Simulation summary

Compound  System  Functional  Remark  Mole fraction at the temperature giving a vapor pressure of 1 Torr
gaseous InC9H23N2O in the saturated vapor over solid In2(C7H17N2O)2(Me)4 (C7H17N2O has SMILES CN(C)CC([O-])CN(C)C)  molecular crystal, space group P-1, 1 formula unit per primitive cell, an ordered model of a disordered crystal  r2SCAN+rVV10//rev-vdW-DF2  the same calculation in rev-vdW-DF2 missed its lab check on differences between like compounds; melting and decomposition are ignored; a very soft mode may overstate the entropy and pressure  0.022
gaseous Cd2(S2CNEt2)4 in the saturated vapor over solid Cd2(S2CNEt2)4  molecular crystal, space group P21/c, 2 formula units per primitive cell  r2SCAN-D4//rev-vdW-DF2  the same calculation in rev-vdW-DF2 missed its lab check on differences between like compounds; melting and decomposition are ignored; this method overstates metal-organics' vapor pressures, on average over tenfold  0.00057
gaseous Cu2(iPr-guan)2 in the saturated vapor over solid Cu2(iPr-guan)2  molecular crystal, space group C2221, 2 formula units per primitive cell  PBE0-D4//rev-vdW-DF2  the same calculation in rev-vdW-DF2 missed its lab check on differences between like compounds; melting and decomposition are ignored; this method overstates metal-organics' vapor pressures, on average over tenfold  1
gaseous NbCl5 in the saturated vapor over solid Nb2Cl10  molecular crystal, space group C2/m, 3 formula units per primitive cell  rev-vdW-DF2  this method missed its lab check on differences between like compounds; melting and decomposition are ignored; this functional's sublimation energies depend on the pseudopotentials  1